* Sr$_{2}$PdSn$_{6}$ in P-3m1, no. 164: r2SCAN bulk modulus 50 GPa
* Ba$_{4}$Ru$_{3}$TaO$_{12}$ in R-3m, no. 166: r2SCAN shifted to the HSE06 gap refractive index at long wavelengths 2.76, electronic permittivity 7.61, refractive index at 589 nm 2.20, birefringence at long wavelengths 1.026, birefringence at 589 nm 0.880, onset of direct absorption at 1 per μm 1.62 eV
* Heusler TmPd2In: r2SCAN wavelength (dip in reflectance) 440 nm, reflectance (dip in reflectance) 21 %
* Pt$_{7}$Ag$_{6}$ in R-3m, no. 166: r2SCAN colour CIELAB (L*) 83, colour CIELAB (a*) 0.00, colour CIELAB (b*) 7, colour CIELAB (C*) 7
* Sc$_{2}$Mn$_{2}$Sn$_{2}$C in C2/m, no. 12: r2SCAN volume 17.8 Å³ per atom
* LaFeGeN in P4/nmm, no. 129: r2SCAN resistivity times mean free path along worst axis 59.7 ×10⁻¹⁶ Ω m², spin polarisation of current 48 %
* Sr2CuTe2F2 in P-4m2: r2SCAN states at the Fermi level per eV per atom of its element (Sr 4d) 0.098, states at the Fermi level per eV per atom of its element (Cu 3d) 0.50, states at the Fermi level per eV per atom of its element (Te 5s) 0.019, states at the Fermi level per eV per atom of its element (Te 5p) 0.83, states at the Fermi level per eV per atom of its element (F 2p) 0.013
* YAsS in I4/mmm, no. 139: r2SCAN formation energy -1.77 eV per atom
* Ba2YScS5 in Cmc21: r2SCAN+rVV10 bulk over shear modulus 1.85, longitudinal sound speed 4.77 km/s, transverse sound speed 2.67 km/s, mean sound speed 2.98 km/s, Debye temperature 299 K, minimum lattice thermal conductivity 0.64 W/(m K)
* Cm$_{6}$ReO$_{12}$ in R-3, no. 148: HSE06 theoretical band gap 1.84 eV
* Tl$_{2}$CuBr$_{4}$ in P4/mmm, no. 123: r2SCAN+rVV10 mean electron effective mass 7.20 electron masses
* Sr$_{2}$BiOsO$_{6}$ in C2/m, no. 12: r2SCAN mean Bader charge (Sr) 1.63 e, mean Bader charge (Bi) 1.95 e, mean Bader charge (Os) 2.32 e, mean Bader charge (O) -1.25 e
* Ta$_{3}$S$_{2}$ in I4/mmm, no. 139: r2SCAN+rVV10 width of hyperbolic range 0.00 eV, mean interband ε2 from 800 to 2500 nm 36
* Sc$_{3}$MgPd$_{4}$ in R-3m, no. 166: r2SCAN formation energy -0.87 eV per atom
* BSeF in P3m1: r2SCAN+rVV10 energy above hull 29 meV/atom, cohesive energy 4.72 eV/atom, density 3.81 g/cm³
* La5Sb in Cmmm: r2SCAN nearest neighbours (La–La) 3.52 Å, nearest neighbours (La–Sb) 3.52 Å
* Ti3Ni2Rh in P2/m: r2SCAN volume 13.8 Å³ per atom
* NbO(PO4) in Cc: r2SCAN mean Bader basin volume (Nb) 9.1 Å³, mean Bader basin volume (P) 2.7 Å³, mean Bader basin volume (O) 15.6 Å³
* MgCd5As2Cl6 in P-3m1: r2SCAN+rVV10 nearest neighbours (Cd–As) 2.49 Å, nearest neighbours (Mg–Cl) 2.56 Å
* TiTaMoO6 in P-31c: r2SCAN+U nearest neighbours (Ti–O) 1.96 Å, nearest neighbours (Ta–O) 1.98 Å, nearest neighbours (Mo–O) 2.16 Å
* WPt$_{4}$Cu$_{3}$ in I4/mmm, no. 139: r2SCAN shear modulus 87.3 GPa, Young's modulus 232 GPa, Poisson ratio 0.33, density 17.1 g/cm³, hydrostatic bulk modulus 228 GPa, universal anisotropy index 0.64
* Na$_{2}$ZnSiTe$_{4}$ in I-42m, no. 121: r2SCAN+rVV10 hole mass (in the ab plane) 0.46 m_e, hole mass (along c) 1.1 m_e
* RhAgZn$_{2}$ in P4/mmm, no. 123: r2SCAN reflectance (450 nm) 50 %, reflectance (550 nm) 61 %, reflectance (633 nm) 59 %, reflectance (650 nm) 59 %
* Sc$_{2}$CoZnC in P4/mmm, no. 123: r2SCAN volume 15.0 Å³ per atom